First-principles data

| compound | space group | case | theory | remark | result | expt. |
|---|---|---|---|---|---|---|
| KCl$_2$ | C2/m, #12 | - | r2SCAN+D3(BJ) | - | lattice parameter a 19.72 Å; lattice constant b 4.310 Å; lattice parameter c 4.404 Å; density ρ 1.961 g cm⁻³; mean NN distance 2.666 Å; conventional unit-cell parameter β 95.45 degrees | - |
| CoAu$_5$In$_2$Bi$_2$ | P3m1, #156 | - | DFT (r2SCAN) | - | lattice parameter a 4.486 Å; lattice parameter c 12.55 Å; density ρ 12.84 g cm⁻³; mean NN distance 2.751 Å; min. Au–1NN distance 2.731 Å; distance from gold to the furthest atom in its first coordination sphere 3.524 Å | - |
| NbNO$_2$F$_6$ | C2/m, #12 | at a pressure of 1 GPa | HSE06+D3 | doubtful: two programs disagree under rev-vdW-DF2 | lattice parameter a 8.868 Å; lattice parameter c 5.018 Å | - |
| TiIrO$_4$ | I4$_1$md, #109 | - | DFT (r2SCAN) | - | lattice parameter a 6.509 Å; lattice parameter c 6.002 Å; density ρ 7.943 g cm⁻³; mean NN distance 1.938 Å | - |
| Fe4CoSn2 | R-3m | at 3 GPa | DFT (r2SCAN) | - | lattice parameter a 4.232 Å; lattice parameter c 18.75 Å; density ρ 8.904 g cm⁻³; mean NN distance 2.482 Å; min. Sn–1NN distance 2.615 Å; distance from tin to the furthest atom in its first coordination sphere 3.211 Å | - |
| PbCdSe$_2$ | P3m1, #156 | - | DFT (r2SCAN) | - | lattice parameter a 4.385 Å; lattice parameter c 24.17 Å; density ρ 5.912 g cm⁻³; mean NN distance 2.760 Å | - |
| Sn$_4$Si$_9$C | Cm, #8 | - | DFT (r2SCAN) | - | lattice parameter a 17.01 Å; lattice constant b 3.911 Å; lattice parameter c 9.812 Å; density ρ 4.043 g cm⁻³; mean NN distance 2.303 Å; conventional unit-cell parameter β 111.4 degrees | - |
| Ga$_3$Al$_2$N$_4$P | R3m, #160 | - | DFT (r2SCAN) | - | lattice parameter a 3.261 Å; lattice parameter c 40.75 Å; density ρ 4.649 g cm⁻³; mean NN distance 1.958 Å; min. N–1NN distance 1.890 Å; distance from nitrogen to the furthest atom in its first coordination sphere 1.988 Å | - |
| Ni8AgAu3 | P-6m2 | - | DFT (r2SCAN) | - | lattice parameter a 4.260 Å; lattice parameter c 10.09 Å; density ρ 12.23 g cm⁻³; mean NN distance 2.476 Å | - |
| PbSnS$_2$ | Amm2, #38 | biaxial ε$_∥$ = -1%, (001) plane | r2SCAN+rVV10 | - | lattice parameter a 4.105 Å; lattice constant b 4.060 Å; lattice parameter c 11.71 Å; density ρ 6.637 g cm⁻³; mean NN distance 2.645 Å; min. S–1NN distance 2.526 Å | unstrained PbSnS2 (teallite, Pnma): density 6.4 g/cm³ |
| Hf2TaS2Se4 | P3m1 | -1.6% uniaxial strain along [0001] | r2SCAN+rVV10 | - | lattice parameter a 3.628 Å; lattice parameter c 18.05 Å; density ρ 7.410 g cm⁻³; mean NN distance 2.585 Å; min. S–1NN distance 2.509 Å; distance from sulfur to the furthest atom in its first coordination sphere 2.524 Å | - |
| Ca$_4$RhGa$_3$ | Pmm2, #25 | - | DFT (r2SCAN) | - | lattice parameter a 4.274 Å; lattice constant b 4.286 Å; lattice parameter c 11.04 Å; density ρ 3.880 g cm⁻³; mean NN distance 2.810 Å; min. Ca–1NN distance 2.985 Å | - |
| FeCo$_3$Pd$_3$ | Imm2, #44 | - | DFT (PBEsol) | - | lattice parameter a 2.640 Å; lattice constant b 3.541 Å; lattice parameter c 18.71 Å; density ρ 10.48 g cm⁻³; mean NN distance 2.487 Å; min. Co–1NN distance 2.350 Å | - |
| Co$_2$NiAl$_4$ | R$\bar{3}$m, #166 | - | DFT (r2SCAN) | - | lattice parameter a 4.004 Å; lattice parameter c 19.22 Å; density ρ 5.311 g cm⁻³; mean NN distance 2.404 Å | - |
| Ge | P43212 | -0.5% biaxial strain in the (001) plane | hybrid DFT (HSE06) | - | lattice parameter a 5.906 Å; lattice parameter c 7.077 Å; density ρ 5.862 g cm⁻³; mean NN distance 2.473 Å; min. Ge–1NN distance 2.473 Å; distance from germanium to the furthest atom in its first coordination sphere 2.506 Å | Ge (γ, tP12, P43212): density 5880 kg/m³ (metastable, decompressed from high pressure); unstrained Ge (γ, tP12, P41212): a = 5.93, c = 6.98 Å (metastable, decompressed from β-Ge) |
| Cs2InCl5 | P4/mmm | - | hybrid DFT (HSE06) | - | lattice parameter a 7.572 Å; lattice parameter c 5.208 Å; density ρ 3.103 g cm⁻³; mean NN distance 2.816 Å | - |